Ba6 Br1 I3 Sb2 (space group No. 12), Sb-121 Moessbauer spectrometry; r2SCAN+rVV10; chemical isomer shift of antimony with respect to InSb 1.10 mm/s; Sb Mössbauer quadrupole coupling constant e²qQ 1.43 mm/s; EFG V$_{zz}$ (Sb) -3.25 ×10²¹ V/m²; Sb quadrupolar asymmetry parameter η$_{Q}$ 0.72